Relaxed structures from a DFT study of these cases:
- C on O's site with added H near the interface of amorphous HfO2 on amorphous InGaZn4O7
- C on O's site near the interface of amorphous HfO2 on amorphous InGaZn4O7

They can include metastable forms and reference structures, such as a clean host or a free molecule. Learned potentials proposed many of the starting structures, and made any amorphous part.

A periodic cell (CGa11HHf40In11O156Zn44, charge +5), relaxed in r2SCAN:
264
Lattice="11 0 0 0 11 0 0 0 26.5684" pbc="T T T"
O 4.472 8.568 0.083
O 0.024 7.086 0.527
O 3.024 6.443 0.6
In 1.555 2.459 0.812
O 6.891 8.955 0.842
O 9.809 9.478 0.795
Zn 0.265 10.747 1.012
Zn 7.407 7.086 1.061
O 6.269 5.518 1.262
Zn 2.89 8.354 1.268
Zn 5.978 1.77 1.368
O 1.393 4.434 1.403
In 8.101 10.527 1.49
O 5.23 10.963 1.457
O 1.907 9.906 1.593
Zn 4.509 5.98 1.858
O 10.935 1.529 1.99
Zn 3.405 0.01 2.141
Zn 10.271 7.958 2.12
O 7.878 1.45 2.228
Zn 5.68 9.216 2.414
O 2.693 1.8 2.454
O 5.437 3.226 2.506
O 8.982 4.115 2.604
Zn 7 4.306 2.617
Ga 9.385 2.352 2.714
O 8.527 7.281 2.739
O 4.403 7.853 2.694
Zn 1.614 5.251 3.067
O 7.159 10.001 3.537
O 3.531 5.521 3.607
Zn 1.054 1.788 3.69
In 3.794 3.199 3.674
O 0.237 6.512 3.653
O 10.341 9.21 3.881
In 9.117 5.703 4.011
O 4.1 10.572 3.997
O 1.777 3.529 4.282
Ga 3.815 7.262 4.313
Zn 8.3 8.67 4.318
Zn 5.888 0.282 4.357
O 10.023 1.905 4.486
O 7.15 4.915 4.513
Ga 0.515 8.007 4.707
O 2.326 8.376 4.677
Zn 10.166 10.967 4.701
O 5.07 2.121 5.049
O 1.331 0.353 5.23
Ga 2.825 10.124 5.181
Zn 6.396 3.448 5.461
Zn 0.955 4.674 5.556
O 8.295 7.272 5.663
O 10.029 5.012 5.804
O 4.961 7.359 5.767
Zn 6.655 6.233 5.924
Zn 9.611 3.104 6.068
O 9.089 10.511 6.241
O 6.171 10.921 6.353
O 0.152 7.987 6.506
O 7.837 2.528 6.736
O 2.146 5.692 6.709
Zn 5.433 9.086 6.699
Zn 4.694 1.277 6.751
Ga 1.198 1.452 6.759
Ga 7.814 0.635 6.924
O 0.499 3.114 6.934
O 5.615 4.746 6.865
O 3.552 9.846 6.865
Zn 4.061 5.88 6.994
In 9.55 6.638 7.268
Zn 10.542 9.712 7.368
O 2.865 1.309 7.558
Zn 1.665 7.418 7.777
O 0.093 0.555 7.95
Zn 1.218 4.534 8.077
O 7.97 5.589 8.267
O 6.401 8.371 8.318
O 5.3 2.118 8.436
In 6.762 3.73 8.422
Ga 2.729 10.544 8.46
O 3.509 7.044 8.585
O 0.06 5.973 8.676
O 1.479 9.193 8.734
O 7.752 0.392 8.779
O 9.743 8.539 8.75
In 7.969 9.408 9.217
Zn 3.484 2.257 9.274
Zn 4.696 8.473 9.311
O 2.652 4.117 9.412
Zn 5.828 0.647 9.543
O 4.261 10.334 9.558
Ga 0.29 1.101 9.702
In 7.076 6.498 9.907
O 2.056 0.749 10.013
O 5.643 4.777 9.974
O 10.753 2.92 10.056
H 2.167 3.937 10.243
In 3.866 5.778 10.192
O 7.376 2.951 10.402
Ga 10.473 5.79 10.438
In 0.174 9.123 10.388
O 10.121 0.022 10.663
Zn 8.241 1.221 10.76
C 0.176 3.884 10.816
O 5.31 7.295 10.755
O 7.977 8.252 10.984
O 8.719 5.695 11.112
O 6.656 0.182 11.211
O 4.043 2.078 11.165
O 0.178 7.258 11.279
Zn 5.602 3.301 11.363
O 1.182 3.779 11.567
In 3.507 10.765 11.571
Zn 8.49 3.865 11.747
O 1.76 9.57 11.95
O 3.288 6.321 12.143
Zn 6.845 9.345 12.054
Zn 2.47 2.301 12.286
Zn 1.804 7.616 12.31
O 4.883 9.388 12.324
O 8.965 2.062 12.497
Zn 10.189 0.592 12.626
Zn 8.51 7.075 12.581
Ga 4.809 7.568 12.598
Zn 6.136 0.479 13.12
O 0.964 1.351 13.079
O 5.041 4.14 13.106
O 6.561 7.121 13.362
O 4.123 0.71 13.522
O 8.178 4.389 13.647
Zn 3.359 5.047 13.662
O 10.286 10.005 13.743
O 7.494 10.193 13.673
Zn 1.272 10.477 13.83
Zn 6.404 5.178 13.938
O 6.528 2.11 14.057
O 2.692 3.149 14.069
O 1.43 7.362 14.125
O 9.502 6.836 14.178
Ga 8.297 2.58 14.271
O 4.294 7.67 14.398
Zn 10.773 8.247 14.589
Hf 4.662 2.509 14.672
Hf 0.793 2.478 14.906
O 10.713 4.272 14.921
Zn 0.888 5.705 15.082
Zn 4.064 10.553 15.115
O 9.674 1.739 15.242
O 2.347 9.651 15.242
Hf 8.732 10.191 15.219
Hf 9.028 5.349 15.434
O 2.82 5.562 15.467
Hf 6.14 7.832 15.467
O 1.076 0.748 15.679
O 6.971 5.892 15.793
Hf 2.77 7.681 15.8
O 7.957 8.525 15.853
O 4.927 4.015 15.981
O 8.031 3.564 16.147
O 5.499 9.691 16.065
O 4.705 1.238 16.239
O 7.63 0.53 16.283
O 10.46 9.324 16.309
O 0.864 7.088 16.504
O 1.707 3.208 16.661
O 4.766 7.16 16.888
Hf 1.259 10.373 17.108
Hf 3.224 4.487 17.181
Hf 8.832 1.936 17.324
O 9.564 5.912 17.322
Hf 6.533 4.562 17.41
Hf 5.925 0.185 17.461
O 2.633 8.834 17.589
Hf 10.428 7.72 17.747
O 10.422 0.747 17.971
O 2.179 0.742 18.162
O 10.177 3.309 18.214
O 2.854 6.111 18.31
Hf 0.977 2.257 18.452
O 7.578 3.155 18.541
O 4.848 4.197 18.45
Hf 4.073 7.865 18.619
O 7.753 0.542 18.721
O 8.731 8.623 18.714
O 5.019 9.808 18.735
O 7.398 5.803 18.751
O 0.232 9.441 18.767
O 5.272 1.484 19.136
O 2.342 3.727 19.104
Hf 9.107 4.767 19.265
O 0.502 7.022 19.409
Hf 9.459 10.485 19.535
O 5.636 7.398 19.839
Hf 4.228 3.148 20.088
Hf 1.822 5.557 20.105
Hf 7.674 7.689 20.171
Hf 7.276 1.943 20.424
O 2.534 10.232 20.424
Hf 4.486 10.895 20.373
O 0.814 1.929 20.451
O 2.946 7.519 20.474
Hf 1.158 8.742 20.46
O 10.925 4.624 20.582
O 9.162 1.183 20.674
O 9.025 6.373 20.725
O 8.571 3.665 20.844
O 5.921 3.41 21.046
O 3.485 1.544 21.131
O 3.551 4.871 21.127
O 8.502 9.466 21.118
O 10.977 10.338 21.065
O 6.296 0.351 21.257
Hf 10.265 2.673 21.533
Hf 4.797 7.386 21.721
Hf 1.725 0.608 21.788
O 4.745 9.447 21.823
O 10.959 7.933 22.068
O 6.805 7.993 22.107
O 1.425 5.914 22.225
Hf 10.202 5.84 22.354
O 5.782 5.86 22.626
O 7.598 2.26 22.662
Hf 9.92 9.8 22.815
Hf 6.57 10.023 22.752
O 10.959 1.146 22.869
O 1.788 3.228 22.901
Hf 6.648 4.037 22.904
O 1.772 9.611 22.877
Hf 3.032 4.64 23.111
O 10.351 3.91 23.151
O 8.324 5.484 23.289
O 3.559 7.219 23.299
Hf 1.525 7.627 23.493
O 8.326 10.82 23.49
O 4.698 3.453 23.579
O 2.461 0.935 23.704
O 8.862 8.247 23.771
Hf 7.175 7.029 24.064
O 5.756 0.457 24.159
O 6.009 8.774 24.449
Hf 0.625 2.416 24.456
O 10.965 6.634 24.47
Hf 7.807 1.471 24.606
O 10.903 9.565 24.631
Hf 4.139 1.851 24.803
O 2.482 5.662 24.801
O 7.331 3.592 24.896
Zn 9.25 4.092 24.891
Hf 1.934 10.387 24.916
O 9.622 2.016 24.998
O 5.658 6.052 25.214
O 2.221 8.382 25.267
Hf 3.996 7.127 25.399
O 2.491 2.853 25.542
Hf 9.895 8.051 25.618
O 0.063 4.027 25.714
O 3.713 10.994 25.738
O 8.255 6.918 25.864
O 0.906 0.812 25.988
Hf 5.608 10.135 26.02
O 7.332 0.337 26.244
Zn 6.028 4.366 26.204
O 5.279 2.543 26.267
Hf 1.142 5.604 26.353

A periodic cell (CGa11HHf40In11O156Zn44, charge +5), relaxed in r2SCAN:
264
Lattice="11 0 0 0 11 0 0 0 26.5684" pbc="T T T"
O 4.441 8.546 0.099
O 10.996 7.078 0.516
O 3.002 6.424 0.597
In 1.517 2.452 0.833
O 9.775 9.469 0.789
O 6.84 8.956 0.877
Zn 0.226 10.741 1.024
Zn 7.378 7.09 1.071
O 6.234 5.519 1.258
Zn 2.862 8.334 1.287
Zn 5.93 1.764 1.408
O 1.352 4.43 1.417
In 8.068 10.514 1.508
O 5.181 10.956 1.494
O 1.88 9.899 1.56
Zn 4.473 5.961 1.873
O 10.898 1.522 1.996
Zn 10.23 7.94 2.124
O 7.844 1.444 2.222
Zn 3.352 10.995 2.191
O 2.656 1.799 2.476
O 5.396 3.233 2.527
Zn 5.641 9.195 2.458
O 8.943 4.112 2.603
Zn 6.966 4.305 2.614
Ga 9.347 2.349 2.723
O 8.486 7.274 2.745
O 4.357 7.835 2.714
Zn 1.548 5.231 3.097
O 3.481 5.499 3.603
O 7.108 9.999 3.558
Zn 1.014 1.798 3.709
In 3.755 3.202 3.699
O 0.18 6.505 3.666
O 10.302 9.199 3.87
In 9.077 5.694 4.025
O 4.034 10.551 4.049
O 1.738 3.533 4.314
Ga 3.745 7.231 4.326
Zn 5.823 0.263 4.381
Zn 8.275 8.691 4.356
O 9.992 1.907 4.486
O 7.105 4.891 4.515
O 2.259 8.352 4.644
Ga 0.451 7.996 4.734
Zn 10.161 10.966 4.687
O 5.03 2.118 5.068
O 1.285 0.327 5.208
Ga 2.76 10.074 5.228
Zn 6.389 3.417 5.471
Zn 0.922 4.665 5.615
O 8.252 7.234 5.646
O 9.992 4.987 5.818
O 4.898 7.312 5.772
Zn 6.586 6.221 5.885
Zn 9.572 3.075 6.099
O 8.994 10.474 6.142
O 6.057 10.882 6.371
O 0.087 8.021 6.536
O 7.785 2.456 6.736
O 2.103 5.758 6.722
Zn 5.364 9.04 6.712
Zn 4.648 1.289 6.775
Ga 1.183 1.403 6.753
Ga 7.732 0.543 6.923
O 0.471 3.066 6.943
O 5.593 4.723 6.904
O 3.401 9.644 6.922
Zn 4.018 5.836 7.045
In 9.502 6.641 7.261
Zn 10.29 9.681 7.396
O 2.844 1.188 7.54
Zn 1.647 7.439 7.807
O 0.089 0.449 7.919
Zn 1.23 4.486 8.119
O 6.425 8.306 8.228
O 8.04 5.393 8.251
In 6.688 3.624 8.422
O 5.264 2.03 8.5
Ga 2.685 10.428 8.515
O 7.744 0.275 8.748
O 0.039 5.993 8.654
O 3.566 6.992 8.687
O 9.502 8.496 8.763
O 1.427 9.074 8.93
Zn 3.408 2.289 9.283
O 2.631 4.037 9.299
Zn 4.757 8.376 9.324
Zn 5.822 0.52 9.555
Ga 0.331 1.049 9.639
In 7.72 9.305 9.594
O 4.251 10.241 9.611
In 7.039 6.334 9.743
O 2.089 0.717 9.981
O 10.879 2.861 9.996
O 5.598 4.826 10.064
In 3.665 5.541 10.166
Ga 10.427 5.634 10.338
O 7.342 2.953 10.397
In 10.935 9.01 10.436
O 10.149 0.056 10.648
Zn 8.268 1.234 10.575
C 0.226 3.834 10.785
O 6.053 7.816 10.755
O 8.703 5.76 11.083
O 6.927 10.837 11.106
O 4.076 2.069 11.182
O 0.389 6.998 11.32
O 8.932 8.558 11.358
Zn 5.643 3.253 11.496
In 3.39 10.869 11.572
O 1.107 3.806 11.659
Zn 8.482 3.908 11.73
O 3.656 6.648 11.938
O 1.65 9.647 11.95
H 0.077 6.931 12.243
O 9.069 2.1 12.284
Zn 2.523 2.52 12.267
Zn 2.224 7.883 12.297
Ga 5.189 7.819 12.447
Zn 10.418 0.767 12.5
O 4.783 9.593 12.544
Zn 8.443 9.936 12.452
Zn 8.495 7.081 12.63
Zn 5.987 0.175 12.935
O 1.102 1.382 13.072
O 4.994 4.304 13.134
O 6.675 7.12 13.382
O 3.975 0.791 13.543
O 6.348 2.143 13.534
O 8.174 4.229 13.678
O 10.277 10.055 13.689
O 7.796 0.047 13.751
Zn 3.708 5.586 13.751
Zn 1.297 10.506 13.843
Ga 8.176 2.215 13.963
Zn 6.486 5.152 13.981
O 1.487 7.372 13.969
O 2.707 3.172 14.13
O 9.641 6.708 14.137
O 4.374 7.544 14.33
Hf 4.635 2.568 14.574
Zn 10.779 8.234 14.602
Hf 0.887 2.496 14.901
O 10.793 4.234 14.917
Zn 0.918 5.726 14.909
Zn 4.086 10.591 15.054
O 9.543 1.735 15.198
O 2.371 9.646 15.231
Hf 9.072 5.205 15.42
Hf 6.159 7.848 15.434
O 7.93 8.766 15.37
Hf 8.932 10.43 15.36
O 2.809 5.595 15.466
O 0.958 0.702 15.637
O 7.045 5.971 15.809
Hf 2.784 7.7 15.797
O 4.963 4.065 15.962
O 5.468 9.69 16.046
O 4.76 1.299 16.169
O 7.98 3.627 16.253
O 10.459 9.324 16.307
O 7.583 0.57 16.372
O 0.847 7.15 16.368
O 1.734 3.174 16.675
O 4.757 7.178 16.878
Hf 1.259 10.374 17.105
Hf 3.238 4.486 17.16
O 9.603 5.898 17.292
Hf 8.762 2.012 17.353
Hf 6.529 4.622 17.418
Hf 5.871 0.222 17.456
O 2.606 8.818 17.584
Hf 10.454 7.683 17.742
O 10.373 0.757 17.915
O 2.163 0.751 18.128
O 10.164 3.323 18.233
O 2.836 6.108 18.288
Hf 0.956 2.267 18.455
O 4.84 4.211 18.454
O 7.546 3.198 18.617
Hf 4.063 7.863 18.618
O 8.721 8.602 18.62
O 4.977 9.812 18.718
O 7.724 0.566 18.773
O 7.426 5.858 18.76
O 0.222 9.453 18.754
O 5.221 1.487 19.119
O 2.332 3.727 19.1
Hf 9.094 4.775 19.305
O 0.5 7.022 19.384
Hf 9.45 10.502 19.518
O 5.63 7.414 19.831
Hf 4.22 3.15 20.089
Hf 1.814 5.55 20.104
Hf 7.682 7.7 20.145
O 0.816 1.918 20.439
Hf 1.149 8.755 20.45
O 2.513 10.243 20.408
Hf 4.46 10.9 20.361
Hf 7.277 1.944 20.464
O 2.934 7.517 20.466
O 10.923 4.632 20.577
O 9.173 1.189 20.687
O 9.01 6.384 20.764
O 8.578 3.67 20.883
O 8.575 9.415 21.042
O 3.474 1.545 21.14
O 5.901 3.401 21.069
O 3.538 4.872 21.131
O 10.983 10.349 21.067
O 6.271 0.338 21.252
Hf 10.287 2.688 21.537
Hf 4.795 7.387 21.713
Hf 1.715 0.605 21.809
O 4.682 9.451 21.828
O 10.979 7.938 22.052
O 6.784 8.054 22.105
O 1.411 5.905 22.227
Hf 10.181 5.859 22.407
O 5.82 5.873 22.587
O 7.559 2.247 22.678
Hf 9.883 9.779 22.786
Hf 6.441 10.059 22.809
O 10.945 1.155 22.867
O 1.758 3.21 22.886
Hf 6.609 4.026 22.943
O 1.79 9.618 22.886
Hf 2.99 4.634 23.11
O 10.345 3.916 23.159
O 3.561 7.192 23.293
O 8.309 5.451 23.355
Hf 1.533 7.63 23.484
O 8.267 10.774 23.464
O 4.664 3.464 23.605
O 2.431 0.941 23.733
O 8.887 8.184 23.719
Hf 7.159 7.042 24.041
O 5.702 0.468 24.183
Hf 0.6 2.411 24.467
O 10.958 6.631 24.453
O 5.964 8.77 24.478
Hf 7.796 1.443 24.612
O 10.875 9.57 24.612
Hf 4.098 1.863 24.842
O 2.459 5.656 24.8
O 7.296 3.544 24.924
Zn 9.214 4.082 24.889
Hf 1.906 10.382 24.936
O 9.603 1.996 24.992
O 5.644 6.028 25.182
O 2.208 8.373 25.262
Hf 3.984 7.107 25.405
O 2.449 2.87 25.559
Hf 9.884 8.052 25.61
O 0.022 4.024 25.719
O 3.68 10.998 25.764
O 8.212 6.98 25.861
O 0.874 0.813 25.998
Hf 5.563 10.127 26.071
O 7.305 0.31 26.243
Zn 6 4.357 26.217
O 5.228 2.544 26.309
Hf 1.12 5.591 26.36

A periodic cell (CGa11HHf40In11O156Zn44, charge +5), relaxed in r2SCAN:
264
Lattice="11 0 0 0 11 0 0 0 26.5684" pbc="T T T"
O 4.431 8.549 0.11
O 10.991 7.088 0.528
O 2.986 6.434 0.604
In 1.513 2.447 0.829
O 9.764 9.484 0.78
O 6.838 8.959 0.872
Zn 0.226 10.744 1.029
Zn 7.37 7.09 1.064
O 6.228 5.52 1.257
Zn 2.84 8.344 1.279
Zn 5.919 1.761 1.395
O 1.346 4.426 1.407
In 8.059 10.526 1.502
O 5.162 10.956 1.502
O 1.86 9.895 1.618
Zn 4.47 5.976 1.861
O 10.89 1.527 2
Zn 10.21 7.966 2.107
Zn 3.341 0.001 2.205
O 7.834 1.449 2.234
Zn 5.634 9.197 2.444
O 2.642 1.806 2.49
O 5.384 3.23 2.514
O 8.935 4.112 2.604
Zn 6.956 4.296 2.602
Ga 9.34 2.349 2.727
O 8.485 7.276 2.738
O 4.347 7.847 2.715
Zn 1.564 5.23 3.072
O 3.488 5.503 3.594
O 7.094 10.01 3.552
Zn 0.999 1.831 3.714
In 3.751 3.213 3.698
O 0.181 6.46 3.706
O 10.29 9.196 3.856
In 9.06 5.693 4.02
O 4.023 10.559 4.075
O 1.735 3.561 4.329
Ga 3.743 7.231 4.32
Zn 8.258 8.701 4.332
Zn 5.819 0.276 4.374
O 9.991 1.915 4.495
O 7.093 4.891 4.503
Ga 0.422 7.988 4.719
O 2.241 8.337 4.663
Zn 10.156 10.966 4.703
O 5.04 2.124 5.051
O 1.262 0.326 5.211
Ga 2.73 10.08 5.217
Zn 6.418 3.401 5.463
Zn 0.888 4.762 5.574
O 8.202 7.25 5.614
O 9.954 5.021 5.849
O 4.883 7.316 5.773
Zn 6.552 6.21 5.866
Zn 9.58 3.092 6.108
O 9.014 10.456 6.166
O 6.047 10.889 6.371
O 0.103 8.009 6.532
Ga 1.18 1.429 6.744
O 7.79 2.456 6.734
O 2.1 5.839 6.706
Zn 5.385 9.041 6.688
Zn 4.677 1.341 6.773
Ga 7.746 0.534 6.925
O 0.503 3.111 6.908
O 5.585 4.696 6.886
O 3.29 9.5 6.927
Zn 4.018 5.783 7.066
In 9.412 6.711 7.246
Zn 2.029 7.81 7.438
Zn 10.373 9.705 7.436
O 2.858 1.149 7.488
O 0.031 0.561 7.913
Zn 1.318 4.479 8.047
O 6.436 8.368 8.21
O 7.991 5.445 8.26
In 6.682 3.647 8.434
O 5.265 2.042 8.505
Ga 2.687 10.488 8.523
O 7.75 0.29 8.749
O 10.917 5.85 8.698
O 3.598 7.029 8.651
O 9.502 8.464 8.722
H 0.474 6.64 8.801
O 1.351 9.198 8.797
O 2.721 4.085 9.217
Zn 3.431 2.31 9.327
Zn 4.8 8.392 9.316
Zn 5.828 0.537 9.574
Ga 0.337 1.09 9.646
In 7.743 9.312 9.576
O 4.247 10.249 9.596
In 7.083 6.309 9.853
O 2.105 0.772 9.973
O 10.921 2.913 10.051
O 5.593 4.832 10.084
In 3.669 5.604 10.173
O 7.357 2.967 10.397
In 10.96 9.011 10.433
O 10.169 0.058 10.631
Zn 8.279 1.238 10.57
Ga 10.523 5.672 10.613
C 0.332 3.849 10.85
O 6.026 7.798 10.762
O 0.564 7.093 11.024
O 6.942 10.839 11.099
O 4.132 2.028 11.186
O 8.741 5.743 11.167
O 8.913 8.549 11.338
Zn 5.652 3.261 11.513
O 1.287 3.792 11.641
In 3.406 10.814 11.581
Zn 8.495 3.882 11.758
O 1.678 9.63 11.95
O 3.631 6.656 11.959
Zn 1.989 7.722 12.234
O 9.081 2.082 12.285
Zn 2.596 2.43 12.328
Zn 8.43 9.922 12.446
Zn 10.423 0.734 12.5
Ga 5.159 7.815 12.471
O 4.839 9.608 12.563
Zn 8.541 7.109 12.685
Zn 6.007 0.184 12.935
O 1.093 1.377 13.082
O 4.999 4.296 13.152
O 6.679 7.114 13.377
O 3.945 0.792 13.548
O 6.345 2.123 13.532
O 7.826 0.057 13.749
O 8.173 4.197 13.701
Zn 3.703 5.583 13.749
O 10.285 10.034 13.681
Zn 1.32 10.477 13.826
Ga 8.177 2.184 13.966
Zn 6.5 5.158 13.974
O 1.497 7.378 14.027
O 2.717 3.149 14.169
O 9.601 6.705 14.228
O 4.386 7.539 14.342
Hf 4.644 2.562 14.597
Zn 10.778 8.22 14.57
Hf 0.883 2.48 14.911
O 10.797 4.222 14.914
Zn 0.909 5.725 14.925
Zn 4.096 10.578 15.047
O 9.537 1.73 15.214
O 2.374 9.649 15.247
Hf 9.07 5.171 15.447
Hf 6.166 7.834 15.439
O 7.921 8.78 15.35
Hf 8.953 10.422 15.366
O 2.814 5.584 15.469
O 0.936 0.686 15.646
O 7.044 5.959 15.819
Hf 2.786 7.694 15.798
O 4.956 4.053 15.98
O 5.461 9.673 16.059
O 4.768 1.284 16.177
O 7.954 3.606 16.274
O 10.464 9.292 16.302
O 7.585 0.543 16.378
O 0.868 7.114 16.417
O 1.719 3.166 16.69
O 4.765 7.158 16.89
Hf 1.258 10.357 17.105
Hf 3.227 4.478 17.164
O 9.6 5.869 17.323
Hf 8.747 1.996 17.366
Hf 6.514 4.615 17.427
Hf 5.872 0.2 17.461
O 2.611 8.809 17.592
Hf 10.46 7.66 17.744
O 10.357 0.738 17.922
O 2.153 0.738 18.134
O 10.149 3.302 18.248
O 2.837 6.094 18.306
Hf 0.946 2.253 18.457
O 4.826 4.2 18.463
O 7.537 3.192 18.635
Hf 4.061 7.847 18.62
O 8.713 8.597 18.627
O 4.98 9.797 18.731
O 7.712 0.557 18.779
O 7.413 5.852 18.77
O 0.217 9.435 18.755
O 5.214 1.476 19.127
O 2.32 3.714 19.112
Hf 9.078 4.763 19.309
O 0.496 7.009 19.4
Hf 9.443 10.488 19.517
O 5.624 7.403 19.843
Hf 4.208 3.139 20.092
Hf 1.811 5.54 20.11
Hf 7.673 7.692 20.146
O 0.805 1.91 20.446
O 2.506 10.233 20.41
Hf 4.454 10.889 20.365
Hf 7.266 1.934 20.468
O 2.928 7.509 20.476
Hf 1.144 8.743 20.453
O 10.911 4.622 20.59
O 9.161 1.179 20.69
O 9.004 6.376 20.763
O 8.561 3.667 20.904
O 3.464 1.534 21.144
O 5.89 3.392 21.074
O 3.534 4.866 21.138
O 8.558 9.412 21.053
O 10.973 10.338 21.066
O 6.262 0.329 21.259
Hf 10.272 2.675 21.54
Hf 4.786 7.382 21.719
Hf 1.706 0.595 21.803
O 4.676 9.444 21.837
O 10.964 7.929 22.061
O 6.777 8.042 22.113
O 1.403 5.901 22.235
Hf 10.179 5.842 22.392
O 5.806 5.866 22.603
O 7.548 2.233 22.685
Hf 9.872 9.777 22.785
Hf 6.441 10.049 22.809
O 10.939 1.147 22.872
O 1.759 3.215 22.899
Hf 6.613 4.023 22.933
O 1.781 9.609 22.882
Hf 2.995 4.636 23.116
O 10.338 3.902 23.165
O 3.549 7.189 23.3
O 8.307 5.452 23.35
Hf 1.519 7.626 23.488
O 8.261 10.772 23.477
O 4.665 3.46 23.606
O 2.426 0.937 23.726
O 8.87 8.192 23.733
Hf 7.15 7.034 24.044
O 5.692 0.458 24.187
Hf 0.592 2.414 24.464
O 10.953 6.628 24.469
O 5.949 8.763 24.484
Hf 7.787 1.445 24.615
O 10.87 9.564 24.61
Hf 4.09 1.859 24.832
O 2.457 5.654 24.81
O 7.292 3.549 24.921
Zn 9.208 4.083 24.893
Hf 1.895 10.382 24.924
O 9.594 1.993 24.999
O 5.633 6.033 25.196
O 2.201 8.377 25.267
Hf 3.975 7.114 25.407
O 2.442 2.86 25.558
Hf 9.874 8.051 25.607
O 0.015 4.024 25.721
O 3.666 10.994 25.765
O 8.21 6.967 25.864
O 0.869 0.806 26.002
Hf 5.549 10.128 26.065
Zn 5.987 4.356 26.21
O 7.279 0.328 26.255
O 5.218 2.543 26.301
Hf 1.106 5.597 26.355
